Crystal & System & Method & Remark & Result \\
\hline
Ti(CH3CH(CH3)OH)(NH)/TiN(100) (N/Ti-terminated) & - & rev-vdW-DF2 & - & net adsorbate charge (Bader partitioning of the electron density) 0.13 e; ΔΦ upon adsorption (1 adsorbate per 1.07 nm²) -0.50 eV; maximum harmonic vibrational wavenumber of the adsorbate 3447 cm⁻¹ \\
CF3 adsorbed on bare NiSi(010), in the setting Pnma, whose b is the shortest axis & coverage 0.89 per nm², intact & r2SCAN+rVV10 & the thin slab distorts; the surface is metastable, as it has a lower form; at best metastable, as a reacted form is lower in r2SCAN+rVV10 & Bader net charge on the adsorbed molecule or its fragments -0.80 e; ΔΦ 0.31 eV; magnitude of the net Hirshfeld spin moment on the adsorbate 0.00 Bohr magnetons \\
NH2 on Mo(321) with 9.0 preadsorbed C atoms per nm² & lateral cell area: 1.11 nm² & rev-vdW-DF2 & the surface itself rearranges; the layer rearranges into a higher form than its reference, and a lower one may exist; the search may have missed a lower arrangement of the layer; may include a further rebuilding of the surface & net adsorbate charge (Bader partitioning of the electron density) -0.49 e; Δφ on adsorption -0.39 eV; maximum harmonic vibrational wavenumber of the adsorbate 3415 cm⁻¹ \\
Al(Me-amd) adsorbed on Al/Co-terminated CoAl(110) & Me-amd: N,N'-dimethylacetamidinate & rev-vdW-DF2 & - & net adsorbate charge (Bader partitioning of the electron density) 0.97 e; ΔΦ upon adsorption (1 adsorbate per 0.91 nm²) -1.62 eV; maximum harmonic vibrational wavenumber of the adsorbate 3054 cm⁻¹ \\
adsorbed O2 on Rh(111) with preadsorbed CO at 6.0 per nm² & lateral cell area: 1.01 nm² & rev-vdW-DF2 & - & net adsorbate charge (Bader partitioning of the electron density) -0.67 e; Δφ on adsorption -0.03 eV; maximum harmonic vibrational wavenumber of the adsorbate 725 cm⁻¹ \\
BiCl3 adsorbed on α-cristobalite SiO2(101) with 4.9 single silanols per nm² & coverage 0.61 per nm², intact & r2SCAN+rVV10 & - & Bader net charge on the adsorbed molecule or its fragments 0.00 e; vacuum level shift upon adsorption 0.61 eV \\
CH2OH adsorbed on the Al/Sc termination of Al3Sc(111) & - & rev-vdW-DF2 & - & net adsorbate charge (Bader partitioning of the electron density) -0.73 e; ΔΦ upon adsorption (1 adsorbate per 1.16 nm²) -0.39 eV; maximum harmonic vibrational wavenumber of the adsorbate 3614 cm⁻¹ \\
adsorbed BH on Ir(111) & - & rev-vdW-DF2 & - & net adsorbate charge (Bader partitioning of the electron density) 0.30 e; ΔΦ upon adsorption (1 adsorbate per 1.03 nm²) 0.01 eV; maximum harmonic vibrational wavenumber of the adsorbate 2528 cm⁻¹ \\
surface-bound CH3CHCH3 on silicon-terminated tetragonal WSi2(112) & - & rev-vdW-DF2 & - & net adsorbate charge (Bader partitioning of the electron density) -0.60 e; ΔΦ upon adsorption (1 adsorbate per 1.24 nm²) -0.22 eV; maximum harmonic vibrational wavenumber of the adsorbate 2987 cm⁻¹ \\
C2H5 adsorbed on the Al/Ni termination of NiAl(110) & - & rev-vdW-DF2 & - & net adsorbate charge (Bader partitioning of the electron density) -0.62 e; ΔΦ upon adsorption (1 adsorbate per 0.94 nm²) -0.09 eV; maximum harmonic vibrational wavenumber of the adsorbate 2972 cm⁻¹ \\
MeSH adsorbed on β-Si3N4(0001) with 6.0 F and 6.0 NH per nm² & associative (non-dissociative) adsorption at 0.67 nm⁻² & r2SCAN+rVV10 & - & Bader net charge on the adsorbed molecule or its fragments 0.05 e; vacuum level shift upon adsorption -0.24 eV \\
InMe3 adsorbed on hydroxylated monoclinic HfO2(-111), with 2.3 terminal OH and 2.3 bridging OH per nm² & associative (non-dissociative) adsorption at 0.76 nm⁻² & r2SCAN+rVV10 & - & Bader net charge on the adsorbed molecule or its fragments 0.07 e; vacuum level shift upon adsorption -0.24 eV \\
SF6 on Ru(0001) with every fcc hollow filled by H & associative (non-dissociative) adsorption at 0.99 nm⁻² & r2SCAN+rVV10 & - & Bader net charge on the adsorbed molecule or its fragments -0.03 e; ΔΦ -0.07 eV \\
SiH on Si-terminated Mo3Si(110) & - & rev-vdW-DF2 & some starts fell apart, so it may be short-lived & net adsorbate charge (Bader partitioning of the electron density) -0.14 e; ΔΦ upon adsorption (1 adsorbate per 1.35 nm²) -0.03 eV; maximum harmonic vibrational wavenumber of the adsorbate 2117 cm⁻¹ \\
cyclo[CH(SiCl2)CHCHCHCH]/HfSi(210) (Si termination, b < c < a) & - & rev-vdW-DF2 & - & net adsorbate charge (Bader partitioning of the electron density) -0.86 e; ΔΦ upon adsorption (1 adsorbate per 1.07 nm²) -0.17 eV; maximum harmonic vibrational wavenumber of the adsorbate 3136 cm⁻¹ \\
adsorbed SiH2Cl on silicon-terminated MoSi2(10-11) (hexagonal polymorph) & - & rev-vdW-DF2 & a pose with a barely broken bond is lower; some starts fell apart, so it may be short-lived & net adsorbate charge (Bader partitioning of the electron density) -0.36 e; ΔΦ upon adsorption (1 adsorbate per 1.07 nm²) 0.07 eV; maximum harmonic vibrational wavenumber of the adsorbate 2074 cm⁻¹ \\
(CH3)3SiN(CH3)2 adsorbed on bare Cu(100) & associative (non-dissociative) adsorption at 0.99 nm⁻² & r2SCAN+rVV10 & - & Bader net charge on the adsorbed molecule or its fragments -0.01 e; ΔΦ -1.22 eV \\
adsorbed CH3CH2CH2 on W(110) & - & rev-vdW-DF2 & - & net adsorbate charge (Bader partitioning of the electron density) -0.50 e; ΔΦ upon adsorption (1 adsorbate per 1.14 nm²) -0.71 eV; maximum harmonic vibrational wavenumber of the adsorbate 3017 cm⁻¹ \\
Co(CO)3 on Si-terminated CoSi2(111) & - & rev-vdW-DF2 & some starts fell apart, so it may be short-lived & net adsorbate charge (Bader partitioning of the electron density) -0.23 e; ΔΦ upon adsorption (1 adsorbate per 1.12 nm²) 0.14 eV; maximum harmonic vibrational wavenumber of the adsorbate 2028 cm⁻¹ \\
MoO(NH)(OH) adsorbed on Mo/N-terminated β-Mo2N(001) & - & rev-vdW-DF2 & - & net adsorbate charge (Bader partitioning of the electron density) -1.05 e; ΔΦ upon adsorption (1 adsorbate per 1.08 nm²) -0.32 eV; maximum harmonic vibrational wavenumber of the adsorbate 3624 cm⁻¹ \\
P2 on Si-terminated NbSi2(10-12) & - & rev-vdW-DF2 & the surface itself rearranges & net adsorbate charge (Bader partitioning of the electron density) -1.48 e; ΔΦ upon adsorption (1 adsorbate per 1.53 nm²) -0.06 eV; maximum harmonic vibrational wavenumber of the adsorbate 342 cm⁻¹ \\
MeOH adsorbed on bare θ-TaN(0001), ending in Ta & coverage 1.12 per nm², intact & r2SCAN+rVV10 & the surface is metastable, as it has a lower form; at best metastable, as a reacted form is lower in r2SCAN+rVV10 & Bader net charge on the adsorbed molecule or its fragments -0.03 e; ΔΦ -1.10 eV \\
N2O/Si(110):H, with each top-layer Si bonded to a single H & associative (non-dissociative) adsorption at 0.80 nm⁻² & r2SCAN+rVV10 & at best metastable, as a reacted form is lower in r2SCAN+rVV10 & Bader net charge on the adsorbed molecule or its fragments -0.02 e; vacuum level shift upon adsorption -0.02 eV \\
TaHI4 adsorbed on Al-terminated Al3Ta(110) & - & rev-vdW-DF2 & - & net adsorbate charge (Bader partitioning of the electron density) -2.78 e; ΔΦ upon adsorption (1 adsorbate per 1.4 nm²) 0.65 eV; maximum harmonic vibrational wavenumber of the adsorbate 1518 cm⁻¹ \\
SiH(NMe2)3 adsorbed on a free sheet of graphene & associative (non-dissociative) adsorption at 0.77 nm⁻² & r2SCAN+rVV10 & - & Bader net charge on the adsorbed molecule or its fragments 0.00 e; ΔΦ 0.14 eV \\
acetic acid adsorbed on Si0.5Ge0.5(100)-(2×1), with one H on each dimer atom & associative (non-dissociative) adsorption at 0.82 nm⁻² & r2SCAN+rVV10 & one random arrangement of the alloy; at best metastable, as a reacted form is lower in r2SCAN+rVV10 & Bader net charge on the adsorbed molecule or its fragments -0.03 e; vacuum level shift upon adsorption -0.40 eV \\
NO adsorbed on the fluorinated α-Al2O3(0001) surface with a bridging F density of 15.3 nm⁻² & associative (non-dissociative) adsorption at 0.73 nm⁻² & r2SCAN+rVV10 & - & Bader net charge on the adsorbed molecule or its fragments 0.00 e; vacuum level shift upon adsorption 0.00 eV; magnitude of the net Hirshfeld spin moment on the adsorbate 0.99 Bohr magnetons \\
ZrCl adsorbed on Si-terminated ZrSi2(021) (axes c < a < b) & - & rev-vdW-DF2 & - & net adsorbate charge (Bader partitioning of the electron density) 0.79 e; ΔΦ upon adsorption (1 adsorbate per 0.92 nm²) 0.38 eV; maximum harmonic vibrational wavenumber of the adsorbate 375 cm⁻¹ \\
SiH3 adsorbed on Si/Ti-terminated C54-TiSi2(131) (axes a < b < c) & - & rev-vdW-DF2 & - & net adsorbate charge (Bader partitioning of the electron density) -0.38 e; ΔΦ upon adsorption (1 adsorbate per 1.11 nm²) 0.22 eV; maximum harmonic vibrational wavenumber of the adsorbate 2078 cm⁻¹ \\
Hf(NEtMe)4 adsorbed on bare Ge(100), with buckled dimers (p(2×2)) & associative (non-dissociative) adsorption at 0.39 nm⁻² & r2SCAN+rVV10 & - & Bader net charge on the adsorbed molecule or its fragments 0.17 e; vacuum level shift upon adsorption -0.87 eV \\
iPrOH adsorbed on AlN(0001), with NH2 on three in four of the top Al atoms and NH3 on the rest & associative (non-dissociative) adsorption at 1.00 nm⁻² & r2SCAN+rVV10 & the slab has an unscreened polarization field & Bader net charge on the adsorbed molecule or its fragments -0.05 e; vacuum level shift upon adsorption 0.19 eV \\
Al(CH3)3 adsorbed on Al-terminated θ-CuAl2(001) precovered with 2.2 dmap per nm² & 1.83 nm² cell, dmap: 1-dimethylamino-2-propoxide & rev-vdW-DF2 & the surface itself rearranges & net adsorbate charge (Bader partitioning of the electron density) -0.01 e; Δφ on adsorption 0.74 eV; maximum harmonic vibrational wavenumber of the adsorbate 2988 cm⁻¹ \\